compound  case  theory  remark  log10 of the pseudo-first-order rate constant in s⁻¹ at 100 Pa of co-reactant and 200 °C  log10 of the pseudo-first-order rate constant in s⁻¹ at 100 Pa of co-reactant and 300 °C  log10 of the pseudo-first-order rate constant in s⁻¹ at 100 Pa of co-reactant and 400 °C
the gas-phase reaction MoOCl4 + SiH4 → Mo(O)HCl3 + SiH3Cl  -  transition-state theory on PBE0-D3(BJ)  not checked against measurements  -5.1  -3.7  -2.7
the gas-phase reaction MoCl4(NCMe)2 + H2 → MoHCl3(NCMe)2 + HCl  NCMe: acetonitrile  transition-state theory on r²SCAN-D4//PBE0-D3(BJ)  not checked against measurements; oxidative addition wasn't searched  -10.7  -8.1  -6.4
gas-phase reaction Hf(OtBu)4 + NH3 → Hf(NH2)(OtBu)3 + tBuOH  -  transition-state theory on r²SCAN-D4//PBE0-D3(BJ)  not checked against measurements; the saddle lies below the separated products; the barrier from the reactants' complex may be much higher  -3.7  -3.1  -2.7
gas-phase reaction AlBr3 + H2S → AlBr2(SH) + HBr  -  transition-state theory on ωB97M-V  not checked against measurements; the saddle lies below the separated products; the barrier from the reactants' complex may be much higher  0.5  0.9  1.2
gas-phase reaction WCl6 + SiH4 → WHCl5 + SiH3Cl  -  transition-state theory on ωB97M-V  not checked against measurements  -5.6  -3.9  -2.7
gas-phase reaction Mo(NMe2)4 + H2O → Mo(NMe2)3(OH) + HNMe2  -  transition-state theory on CCSD(T)//PBE0-D3(BJ)  not checked against measurements; the barrier from the reactants' complex may be much higher  1.4  1.6  1.8
gas-phase reaction InEt2(hmds) + H2O → InEt2(OH) + SiMe3(NHSiMe3)  hmds: bis(trimethylsilyl)amido  transition-state theory on ωB97M(2)//PBE0-D3(BJ)  not checked against measurements; the saddle lies below the separated products; the reactants first form a complex; the barrier from the reactants' complex may be much higher  3.9  3.6  3.4
gas-phase reaction CrCp2 + NH3 → CrCp(NH2) + CpH  -  transition-state theory on ωB97M(2)//PBE0-D3(BJ)  not checked against measurements; a ground state's spin is unsure; the products need a change of spin; the barrier from the reactants' complex may be much higher  -18.5  -14.9  -12.3